Q: What does GLLB-SC give for Ba2AlGaSn2H2 (P3m1, #156) (+2.25% strain applied along the [0001] axis)?
A: The calculated bandgap is 0.7 eV.

Q: What does DFT-PBEsol give for SrPt2SbGe (P4/nmm, #129)?
A: The calculated bandgap is 0.0 eV.

Task: estimate the DFT-HSE06 result for Cs3H2F (Cmcm, #63).
Answer: calculated bandgap 3.7 eV

Task: estimate the DFT-HSE06 result for HoY2O4I (P4/mmm, #123) (with the lattice vectors of HoBi2O4I).
Answer: calculated bandgap 2.9 eV